{"compound": "tetragonal Al2SbAs", "space_group": "P-4m2, #115", "system": "interstitial H, alloy with an ordered atomic arrangement", "method": "r2SCAN+rVV10", "Bader charge of the H atom in charge state +1 [e]": -0.42, "Bader charge of the H atom in charge state -1 [e]": -0.78}